Within r2SCAN+rVV10, Co2Sn3Pb (space group Fmm2) (on the lattice of Rh2Sn3Pb) is found to have a N(E) within ~0.2 eV of E_F of 0.613 states/eV per atom. CaNS3 (space group R-3, No. 148) was studied in r2SCAN+rVV10, where its N(E) within ~0.2 eV of E_F equals 0.162 states/eV per atom. TiMoAuAl5 (space group Pmm2, No. 25) was studied in PBEsol, where its N(E) within ~0.2 eV of E_F equals 0.485 states/eV per atom, its Voigt–Reuss–Hill shear modulus equals 77.96 GPa, its Young's modulus E in the Hill approximation equals 196.6 GPa, its ν (Hill average) equals 0.261, its longitudinal sound speed in the polycrystalline material equals 6.109 km/s and its transverse acoustic velocity v_T in polycrystalline form equals 3.476 km/s. Within LDA+U, La2O2Cl5 (space group Cmmm) is found to have a N(E) within ~0.2 eV of E_F of 0.245 states/eV per atom. ZrVS3Se (space group Pm, No. 6) was studied in rVV10, where its N(E) within ~0.2 eV of E_F equals 0.502 states/eV per atom, its spin polarization ratio near the Fermi energy equals 87.59 % and its largest single-site spin moment (m_max) equals 1.069 μ_B. Pd2InTe (space group P-6m2, No. 187) was studied in r2SCAN+D3(BJ)-ATM+SOC, where its N(E) within ~0.2 eV of E_F equals 0.504 states/eV per atom and its ⟨v_F⟩ equals 5.123 10⁵ m/s. Within PBEsol, FeCo3Au3 (space group R3m) is found to have a N(E) within ~0.2 eV of E_F of 1.195 states/eV per atom, a spin polarization ratio near the Fermi energy of -74.90 % and a largest single-site spin moment (m_max) of 2.712 μ_B. Within r2SCAN, MgSc3Cu2 (space group P4/mmm) is found to have a N(E) within ~0.2 eV of E_F of 0.626 states/eV per atom. Within r2SCAN, La4As2SSe2 (space group C2/m, No. 12) (-1% uniaxial strain along [010]) is found to have a N(E) within ~0.2 eV of E_F of 0.329 states/eV per atom, a strain-induced change in total energy of 0.651 meV per atom and a uniaxial stress σ (positive in tension) of -0.659 GPa. MnCoAs3 (space group Cmmm) was studied in rev-vdW-DF2, where its N(E) within ~0.2 eV of E_F equals 0.554 states/eV per atom, its spin polarization ratio near the Fermi energy equals -32.73 % and its largest single-site spin moment (m_max) equals 3.127 μ_B. Within r2SCAN, disodium acetylide (space group Fm-3m, No. 225) is found to have a N(E) within ~0.2 eV of E_F of 1.084 states/eV per atom, a ⟨v_F⟩ of 3.502 10⁵ m/s and a total-energy difference E − E_I41/acd of 2491 meV per atom. HfRh5 (space group Cmmm, No. 65) (at 4 GPa) was studied in r2SCAN, where its N(E) within ~0.2 eV of E_F equals 1.040 states/eV per atom. ZrMo2SiC4 (space group P3m1, No. 156) was studied in HSE12s, where its N(E) within ~0.2 eV of E_F equals 0.253 states/eV per atom. Zr3Fe2Cu (space group P4/mmm, No. 123) was studied in LDA, where its N(E) within ~0.2 eV of E_F equals 0.782 states/eV per atom. Within r2SCAN, La4As2SbBi (space group P2/m, No. 10) (+1.2% uniaxial strain along [100]) is found to have a N(E) within ~0.2 eV of E_F of 0.072 states/eV per atom, a strain-induced change in total energy of 1.078 meV per atom and a uniaxial stress σ (positive in tension) of 0.913 GPa. Mn8Cr (space group I4/mmm, No. 139) was studied in PBEsol+SOC, where its N(E) within ~0.2 eV of E_F equals 1.806 states/eV per atom, its largest single-site spin moment (m_max) equals 0.995 μ_B and its magnitude of the largest atomic orbital magnetic moment equals 0.005 μ_B.